Calculated properties

With HSE06 on r2SCAN+rVV10 geometries, we obtain for wurtzite AlN with Li on 4.17% of the cation sites and Ta on 4.17% of the cation sites (stress-free, one quasi-random Al44Li2Ta2N48 cell) (remark: this method missed its lab check) a calculated band gap (counting any defect levels) of 3.73 eV.
With HSE06 on r2SCAN+rVV10 geometries, we obtain for antipolar Pbca-Hf0.5Zr0.5O2 with 6.25% of the host cations replaced by aluminum and 6.25% by tantalum (Hf14Zr14Al2Ta2O64 SQS supercell, one configuration, matched to the polar phase's (001) plane at 0% biaxial strain, own lowest-energy orientation) (remark: not checked against measurements) a calculated band gap (counting any defect levels) of 5.27 eV.